Calculated properties

We ran HSE06 on a pair made of Sr replacing La and an O monovacancy in hexagonal lanthanum(III) oxide (space group P-3m1) (0 charge state, spin-1/2, at the O site with 6 La neighbors at an average distance of 2.73 Å, near-Cs symmetry) and found that its total net spin on lanthanum atoms is 0.64 electrons, its total net spin on oxygen atoms is 0.25 electrons and its total net spin on strontium atoms is 0.11 electrons.